Computed values

YGa2 (space group P6/mmm), dilute Sn solute | r2SCAN meta-GGA | heat of solution of Sn on Y's site 1.38 eV | heat of solution of Sn on Y's site at saturation 1.38 eV | change of volume by one atom of Sn on Y's site 6.8 Å³ | binding energy of Sn on Y's site with a vacancy 0.32 eV